| Formula | Space group | Method | Optimally tuned α_SR [%] | Spread of the WF selected for tuning [Å²] |
|---|---|---|---|---|
| Li₂HfN₂ | #164 | an optimally tuned hybrid (PBE-based) | 19.4 | 1.75 |
| ZrSnO₄ | #31 | an optimally tuned hybrid (PBE-based) | 24.8 | 1.00 |
| SrCa₂Sb₂ | #164 | an optimally tuned hybrid (PBE-based) | 34.6 | 4.03 |
| Cs2AgSbCl6 double perovskite | Fm-3m | an optimally tuned hybrid (PBE-based) | 39.3 | 1.59 |
| BiCd₂As₃Cl₄ | #6 | an optimally tuned hybrid (PBE-based) | 26.5 | 4.82 |
| LiCdPS₄ | #82 | an optimally tuned hybrid (PBE-based) | 32.8 | 2.00 |
| CaMg₂Sb₂ | #164 | an optimally tuned hybrid (PBE-based) | 31.0 | 4.03 |
| GaGeP | #31 | an optimally tuned hybrid (PBE-based) | 27.8 | 2.30 |